Simulation summary

At the rev-vdW-DF2 level, an ordered monolayer of the phosphonic acid C12H24F3O3P (R-PO(OH)2 → RPO3H* + ½ H2, R = 12,12,12-trifluorododecyl) on pristine Cu(100) (coverage 3.16 molecules nm⁻², 1 per surface cell) (remark: this kind of calculation missed its lab check) shows a monolayer thickness (top atom of the uncoated surface to top atom of the molecules, excluding H) of 13.0 Å.
According to DFT-r2SCAN, In₂O₃ (cubic, Ia-3) with a substitutional Si content of 4.8×10²⁰/cm³ (1.56% of In lattice sites) (neutral dopant in a periodic supercell, site coordinated by 6 O, undoped r2SCAN lattice parameters, site symmetry -3, without SOC) (remark: the same calculation in HSE06 missed its lab check; another form is close in energy, and other methods may prefer it) has an εF − εv of 2.447 eV, a blue shift of the absorption edge of 0.809 eV, an electron Drude effective mass of 0.330 mₑ and an ωp (unscreened) of 1.41 eV.
According to DFT-r2SCAN, a Ga atom (bonded to 4 O; 3.34 Å from the defect) at an O vacancy holding two H (charge 0; as two H on metals; the missing O was bonded to 2 Ga and 2 Zn; nearest metals Zn at 1.7 Å, Ga at 2.0 Å, Ga at 2.2 Å, Zn at 2.4 Å and Zn at 3.5 Å) in amorphous GaZnO_x (Ga/Zn = 2/1) (remark: such values missed their lab check; a learned potential made the glass) has a quadrupole interaction constant C_Q of the ⁷¹Ga nucleus of 25.0 MHz and an asymmetry ηQ of the quadrupole coupling tensor of 0.11.
At the DFT-HSE06 level, a substitutional Rh impurity at the Ga site (RhGa) in CuAu-I ordered GaInAs₂ [P-4m2] (μ_tot(q = +1) = 1 μB, μ_tot(q = 0) = 2 μB) (remark: the spin is unsure; from an extrapolated curve; such barriers missed their lab check, and real ones can be far lower) shows a classical hole trapping barrier from configuration-coordinate potential energy curves, defect charge 0 before capture of 0.02 eV.
At the RPBE on rescaled r2SCAN geometries level, cleavage on the (10-11) plane of TaN [P-62m] (ε-phase structure, cut between atomic planes 0.53 Å apart, with N outermost on both sides) (remark: not checked against measurements; may be of another magnetic state) shows an ideal work of separation to form two surfaces relaxed with (1×1) periodicity of 4.15 J/m^2, an ideal work of separation W_sep to create two unrelaxed surfaces of 4.82 J/m^2 and a maximum traction under rigid separation (estimated at the r2SCAN peak-traction opening) of 42.9 GPa.
According to r2SCAN+rVV10 on rescaled PBEsol geometries, the [0001]-oriented step edge on the (10-10) face of Co [P6₃/mmc] ((3-1-20) vicinal slab, no reconstruction, step height 1 layer, terrace width 6.1 Å, short first interlayer spacing on the terrace, second-lowest-energy step-edge termination (PBEsol), minimum coordination number 5 at Co) (remark: such dipoles came out smaller than the few measured ones) has a step-induced dipole moment μ per edge repeat (μ > 0 lowers the work function) of 0.345 D.
According to rev-vdW-DF2, N2H4 adsorbed on Mo(321) precovered with 12.6 NH per nm² (1.11 nm² cell) has a net Bader charge of the adsorbate of -0.05 e, a ΔΦ_ads of -0.79 eV and a highest harmonic vibrational frequency of the adsorbate of 3367 1/cm.
According to RPBE on r2SCAN geometries, dissolved Mn in RuSi [Pm-3m] (rich limits set by the pure elements or spontaneous vacancies, ignoring other compounds) (remark: the same calculation in r2SCAN missed its lab check; this route is in doubt) has a Q (V_Ru mechanism, equilibrium, Ru-rich, from the most stable site) of 4.89 eV and an equilibrium Ea for Ru-vacancy-assisted diffusion from the ground-state site, Si-rich of 4.42 eV.
According to rev-vdW-DF2, hydrogen interstitial in the subsurface region of Pt(111) (H coverage of 2.1 atoms/nm², most favorable site 2.15 to 4.3 Å beneath the surface) has an incorporation energy of H with μ_H = ½ E(H₂) (gas-phase molecule, negative if exothermic) of 0.63 eV.
According to DFT-r2SCAN, a Ga atom (bonded to 5 O; to 4 O without the defect; 2.74 Å from the defect) at an O vacancy (charge +2; the missing O was bonded to 1 In, 1 Ga and 1 Zn; nearest metals Zn at 2.2 Å, In at 2.4 Å, Ga at 2.7 Å, Ga at 3.2 Å and Ga at 3.8 Å) in amorphous InGaZnO_x (In/Ga/Zn molar ratio 1/4/1) (remark: not checked against measurements; a learned potential made the glass; without the cell's charged background, about 0.2 eV higher per unit of positive charge; with the core hole its sign may differ) has a Ga 1s binding energy shift in the initial-state approximation, relative to the Ga mean in the pristine film of 0.35 eV and an initial-state contribution to the Ga 1s binding energy shift, referenced to the same atom with no defect present of 0.28 eV.
At the binary-encounter-Bethe (BEB) theory on G0W0 levels//ωB97X-D3(BJ) level, gaseous MoHF3 (name: trifluorohydridomolybdenum) (remark: not checked against measurements) shows a total electron-impact ionization cross section Q_ion(10 eV) of 0.00431 Å², a total electron-impact ionization cross section Q_ion(12 eV) of 0.161 Å², a total electron-impact ionization cross section Q_ion(15 eV) of 0.558 Å², a total electron-impact ionization cross section Q_ion(20 eV) of 2.10 Å², a total electron-impact ionization cross section Q_ion(30 eV) of 4.71 Å² and a total electron-impact ionization cross section Q_ion(50 eV) of 7.21 Å².
According to DFT-r2SCAN, a freestanding [111]-oriented nanowire, 0.44 nm in diameter, of AlRu [Pm-3m] (6 atoms per unit cell, composition Al₃Ru₃, T = 300 K, transport along the wire axis) (remark: not checked against measurements; magnetic here, unlike the bulk, perhaps spuriously; another spin state competes; another spin state is nearly tied, and may conduct very differently) has a ballistic conductance at E − EF = -0.2 eV of 1.77 G₀, a ballistic conductance at E − EF = -0.1 eV of 1.09 G₀, a ballistic conductance at E − EF = +0.1 eV of 2.16 G₀ and a ballistic conductance at E − EF = +0.2 eV of 2.01 G₀.
At the ωB97M-V//ωB97X-D3(BJ) level, gaseous WCl5(NEt2) (name: pentachloro(diethylamido)tungsten) (remark: not checked against measurements) shows a vertical IE of 9.51 eV.
At the r2SCAN+rVV10 level, the etch step (*O)SiF3 + HF(g) + MeOH(g) → *OH + CH3OH(g) + SiF4(g) (HF breaking the last Si-O back bond, with MeOH as the proton's relay; once the site has reacted with 1 HF) on hydroxylated (0001) surface of α-quartz SiO₂ with 9.7 geminal Si-OH groups per nm² (computational cell spanning 1.44 nm² in the surface plane) shows an E_HOMO − E_vac of the slab before reaction of -8.18 eV, a vacuum-aligned LUMO level of the starting slab of -1.93 eV, a vacuum-referenced energy of the slab's highest occupied state after reaction and desorption of any volatile product of -8.12 eV and a position of the slab's lowest empty electronic level after the step and loss of any gaseous product (vacuum level set to zero) of -1.89 eV.
According to r2SCAN ΔSCF on r2SCAN+rVV10 geometries, a C atom (in C2H6GaO; bonded to 3 H and C) of the adsorbed product of the step O-GaEt2* + H2O → O-GaEt(OH)* + C2H6 (earlier: GaEt3 binds at O-H and loses Et as C2H6) on hydroxyl-terminated bixbyite In₂O₃(111) with 3.4 bridging OH groups per square nanometer (adsorption density 0.56 nm⁻²) (remark: not checked against measurements; the product may have lower forms) has a C 1s CLS (zero at C attached to 3 H and C in gas-phase Et3Ga) of -1.32 eV, an initial-state part of the C 1s shift (relative to C bonded to 3 H and C in gaseous GaEt3) of -0.41 eV and a relaxation (final-state) contribution to the C 1s core-level shift relative to C bonded to 3 H and C in gaseous Ga(C2H5)3 of -0.91 eV.
According to r2SCAN+rVV10, an adsorbed Os monomer on the clean (0001) surface of beta-Si₃N₄ (remark: this method missed its lab check on metal adatoms; the surface is metastable, as it has a lower form) has an adatom adsorption energy, E_ads = E(slab+atom) − E(slab) − E(atom) of -6.032 eV.
According to harmonic transition-state theory on RPBE//rev-vdW-DF2, Al(C₂H₅)F₂(a) → AlF₂(a) + C₂H₅(a) at the Al-terminated NiAl(100) surface has a lg(k_fwd/s⁻¹) at 200 °C of 5.3, a lg(k_fwd/s⁻¹) at 300 °C of 6.6, a lg(k_fwd/s⁻¹) at 400 °C of 7.4, a log10 of the backward rate constant in site⁻¹ s⁻¹ at 300 °C and unit coverages of 6.6 and a common logarithm of the reaction probability per molecule striking the surface from the gas at 300 °C of 0.0.
According to r2SCAN+rVV10, a zero-bias MIM junction of FE Hf₀.₅Zr₀.₅O₂(111) (Pca2_1) with Re(0001) on both sides (6 cation monolayers, chemically ordered, hcp Re epitaxially strained to the ferroelectric, atomically sharp interfaces, monodomain, P referenced to the Fm-3m fluorite phase) (remark: not checked against measurements) has an E⊥ in the film (normal to the film plane, negative if opposing P) of 1.1 MV/cm.
At the HISS level, near-interfacial V_O defect with one N atom added, a-Al₂O₃ on a-InGaZnO₄ (0.7 Å from interface 2 on the amorphous InGaZnO₄ side) (remark: one site in one model; a lower structure may be missing; the passivant doesn't stay bonded at the defect; includes a wider rearrangement of the stack; an unsure charge correction; its depth differs with its charge; not checked against measurements) shows an energy required to remove the N atom to a free atom, with the Fermi level at the VBM of amorphous InGaZnO₄ of 8.77 eV and a detachment energy of nitrogen as a free atom when the Fermi level lies at midgap of amorphous InGaZnO₄ of 3.44 eV.
According to r2SCAN on HSE06 geometries, a substitutional Cd impurity at the Al site (CdAl) in AlN (charge +1, spin 1, about C1 symmetry, nucleus: N with 3 Al at 1.89 to 1.92 Å and 1 Cd at 2.20 Å, with the most spin, mean of 2 alike) (remark: in a test radical the isotropic part was over 25% off the all-electron value) has an isotropic part of the nitrogen-14 hyperfine tensor of 13.8 MHz and a dipolar hyperfine coupling T of ¹⁴N (A∥ = A_iso + 2T) of 11.7 MHz.
At the PBEsol on HSE06 geometries level, the Hf-Hf pair (HfAl–HfAl) in corundum (Al₂O₃) (charge +1, spin 1/2, about D3 symmetry, nucleus: Al with 6 O at 1.81 to 2.00 Å, 2.92 Å from the atom with the most spin, mean of 6 alike) shows an aluminum-27 nuclear quadrupole coupling eQV_zz/h of 2.35 MHz and an atomic spin population (Voronoi partitioning) of 0.002 electrons.
According to DFT-r2SCAN, the Sr-Si pair (SrLa–SiAl) in rhombohedral AlLaO₃ [R-3c] (net charge 0 e) (remark: such values missed their lab check) has an O 1s initial-state CLS (binding-energy scale, perfect-crystal reference) of one atom at a distance of 1.5 Å from the defect centre of 0.22 eV, an O 1s initial-state CLS (binding-energy scale, perfect-crystal reference) of one atom at a distance of 1.6 Å from the defect centre of 0.29 eV, an O 1s initial-state CLS (binding-energy scale, perfect-crystal reference) of one atom at a distance of 1.7 Å from the defect centre of 0.34 eV, an oxygen 1s initial-state core-level shift (CLS) in binding energy with respect to the pristine crystal, for the one atom with the lower value among 2 inequivalent types 3.0 Å from the center of the defect of -0.18 eV, an O 1s BE(defective) − BE(pristine), initial state only, single atom, higher-valued of 2 kinds of site at 3.0 Å from the defect centre of 0.35 eV and a mean O 1s BE shift vs. defect-free bulk in the initial-state approximation (2 atoms 3.1 Å from the defect centre, lower-valued of 2 groups at this distance) of -0.09 eV.
At the r2SCAN+rVV10 level, the removal of one surface atom as PdCl2(g) on Cl adsorbed on clean Pd(100), coverage 6.6 nm⁻² (simulation cell with a 1.21 nm² cross-section parallel to the surface) (remark: not checked against measurements; an upper bound; its electronic state is in doubt; r2SCAN+rVV10's magnetism here may be an artefact) shows a removal energy at the easiest site found, with any ligands taken from the surface of 5.00 eV.
According to r2SCAN with HSE06 band edges, a substitutional Pt impurity at the B site (PtB) in cubic BN (remark: spin-orbit coupling matters here, and is left out; less sure for a partly filled d or f shell; a charge may not be stable; an unsure finite-size correction; the host's gap may be too narrow) has a triple donor level (3+/2+) above Ev of 0.04 eV and a triple donor level (3+/2+) below Ec of 5.75 eV.
According to r2SCAN+rVV10, the reaction O-H* + WF6 → O-WF5* + HF (first ligand exchange) on hydroxylated m-HfO₂(-111) (2.3 terminal OH, 2.3 bridging OH and 2.3 H₂O nm⁻²) (calculated in a cell of 1.31 square nanometers) (remark: so low a frequency is only rough) has a TS imaginary frequency (lower bound) of 75 1/cm.
At the PBEsol ΔSCF on r2SCAN+rVV10 geometries level, an O atom (in HO2; bonded to O, and to 3 La of the surface) of the adsorbed product of the step OH* + H2O2 → OOH* + H2O on hydroxylated hexagonal La2O3(0001), with 10.0 OH per nm² (coverage 0.83 per nm²) (remark: not checked against measurements; one of several forms of this termination; the surface is metastable, as it has a lower form; the product may have lower forms; a little less sure, as it converged slowly) shows a shift in oxygen 1s binding energy from that of oxygen bonded to hydrogen and oxygen in H₂O₂ vapor of -5.61 eV.
At the LAK on r2SCAN geometries level, a Zn atom (with a share of the trapped electrons; neighbours O at 1.97, 2.04 and 2.36 Å; nearest metal Zn at 2.51 Å; 1.59 Å from the defect) at an O vacancy with one H 2.2 Å away (charge -1; as H on metal; the missing O was bonded to 1 In and 3 Zn; the metals nearest to the vacant site are Zn at 1.6 Å, In at 1.9 Å, Zn at 2.1 Å, Zn at 2.2 Å and Zn at 3.2 Å) in amorphous In-Zn oxide (In:Zn = 1:3) (remark: such values missed their lab check; a learned potential made the glass; the structure isn't a minimum in HSE06; it may ionize in a larger cell; metals trap two of the electrons, and in HSE06 such forms are almost never as stable as charge +1) shows a zinc-67 quadrupolar coupling C_Q of 26.8 MHz and an asymmetry ηQ of the quadrupole coupling tensor of 0.66.
At the DFT-HSE06 level, a Si interstitial (Siᵢ) in 3C-SiC (μ_tot(q = +3) = 1 μB, μ_tot(q = +2) = 2 μB) (remark: the spin is unsure; the carrier changes its orbital on the way; depends on the cell's size; from an extrapolated curve; such barriers missed their lab check, and real ones can be far lower) shows a classical electron capture barrier at charge +3 from the configuration coordinate diagram of 0.32 eV.
At the ωB97M-V//ωB97X-D3(BJ) level, the reactant complex (RC) for SnCl₄ + HN(CH₃)₂ → Sn(N(CH₃)₂)Cl₃ + HCl (protolysis, gas phase) (S = 0) (remark: not checked against measurements) shows an enthalpy change from the free reactants at 298 K of -80.7 kJ mol⁻¹.
At the HSE06 on r2SCAN geometries level, an O atom (bonded to 1 In and 2 Zn; 3.12 Å from the defect) at an O vacancy with one H 2.2 Å away (charge -1; as H on metal; the missing O was bonded to 3 Ga; the metals nearest to the vacant site are Ga at 1.6 Å, Ga at 1.6 Å, Ga at 2.5 Å, Ga at 3.2 Å and Ga at 3.3 Å) in amorphous InGaZnO_x (In/Ga/Zn molar ratio 1/3/2) (remark: such values missed their lab check; a learned potential made the glass; metals trap two of the electrons, and in HSE06 such forms are almost never as stable as charge +1) shows a ¹⁷O quadrupole coupling constant (C_Q) of 3.75 MHz.
According to PBE0-D3(BJ) on r2SCAN+rVV10 geometries, the reaction Si-H + H2 → Si-H + H2 of one molecule with one Si-H bond in Si-rich a-SiN:H with 13 at.% H (Si₅₂N₅₆H₁₆ model) (attack at Si bearing 2 H and 2 N, leaving H attached to 1 Si, at one 1.48 Å bond selected for a low-energy product) (remark: barely checked against measurements; the glass is a bond-switching model; other bonds change too; probably about 0.2 eV too low, to judge by coupled cluster on molecules) has a ΔE‡ (relative to the separated gas molecule and glass) of 2.45 eV and an activation barrier ΔE‡ referenced to the molecule's most stable precursor state at the bond of 2.51 eV.
According to DFT-r2SCAN, a Zn atom (neighbours O at 1.95, 2.11 and 2.23 Å; H at 1.73 Å; nearest metal Zn at 2.67 Å; 1.66 Å from the defect) at an O vacancy with one H 2.3 Å away (charge -1; as H on metal; the missing O was bonded to 1 Ga and 3 Zn; the metals nearest to the vacant site are Ga at 1.5 Å, Zn at 1.7 Å, Zn at 1.7 Å, Zn at 2.6 Å and In at 3.4 Å) in amorphous In-Ga-Zn oxide (In:Ga:Zn = 1:3:6) (remark: not checked against measurements; a learned potential made the glass; metals trap two of the electrons, and in HSE06 such forms are almost never as stable as charge +1; without the cell's charged background, about 0.2 eV higher per unit of positive charge; with the core hole its sign may differ) has a Zn 1s binding energy shift in the initial-state approximation, relative to the Zn mean in the pristine film of 0.85 eV and an initial-state contribution to the Zn 1s binding energy shift, referenced to the same atom with no defect present of 0.82 eV.